Computed values

| compound | case | theory | remark | result |
|---|---|---|---|---|
| amorphous In-Ga-Zn oxide (In:Ga:Zn = 2:1:3) | O atom (bonded to 1 In and 3 Zn; 2.93 Å from the defect) at an O vacancy holding one H (charge -1; as H on metal; the missing O was bonded to 3 In and 1 Zn; nearest metals In at 2.0 Å, Zn at 2.4 Å, In at 2.4 Å, In at 2.5 Å and Zn at 2.9 Å) | LAK on r2SCAN geometries | such values missed their lab check; a learned potential made the glass; metals trap two of the electrons, and in HSE06 such forms are almost never as stable as charge +1; includes a lasting rearrangement of the glass | quadrupole coupling C_Q of ¹⁷O 2.58 MHz |
| amorphous Ga-Zn oxide (Ga:Zn = 5:1) | O atom (bonded to 3 Ga; 3.19 Å from the defect) at interstitial H (charge -1; as a hydroxyl; nearest metals Ga at 2.4 Å, Ga at 2.5 Å, Ga at 2.9 Å, Ga at 3.0 Å and Ga at 3.2 Å) | HSE06 on r2SCAN geometries | such values missed their lab check; a learned potential made the glass; metals trap two of the electrons; includes a lasting rearrangement of the glass; the sign means little, as η is near 1 | quadrupole coupling C_Q of ¹⁷O 4.56 MHz |
| amorphous Ga-Zn oxide (Ga:Zn = 2:1) | O atom (bonded to 1 Ga and 2 Zn; 3.52 Å from the defect) at interstitial H (charge -1; as H on metal; nearest metals Zn at 1.6 Å, Ga at 1.8 Å, Ga at 2.9 Å, Zn at 3.1 Å and Zn at 3.2 Å) | HSE06 on r2SCAN geometries | such values missed their lab check; a learned potential made the glass; usually not the lowest form at this charge | quadrupole coupling C_Q of ¹⁷O 4.62 MHz |
| amorphous In-Ga-Zn oxide (In:Ga:Zn = 2:3:1) | O atom (bonded to 2 In and 2 Zn; 3.32 Å from the defect) at an O vacancy holding one H (charge +1; as H on metal; the missing O was bonded to 1 In, 1 Ga and 2 Zn; nearest metals Zn at 1.9 Å, Zn at 2.0 Å, Ga at 2.1 Å, In at 2.4 Å and In at 3.3 Å) | r2SCAN | such values missed their lab check; a learned potential made the glass | quadrupole coupling C_Q of ¹⁷O -1.82 MHz; field-gradient asymmetry η 0.87 |